Calculations on LiSnTe₂ [C2/c] (element: Sn) with r²SCAN, calibrated yield a ¹¹⁹Sn isomer shift of 2.71 mm/s.

With r²SCAN+rVV10, calibrated, we obtain for Sn5Se7 [C2/m] (element: Sn) a ¹¹⁹Sn isomer shift of 2.73 mm/s.

Calculations on Ag₁₆Sn₇WTe₈S₁₆ [Fmm2] (element: Sn) with r²SCAN+rVV10, calibrated yield a ¹¹⁹Sn isomer shift of 1.78 mm/s.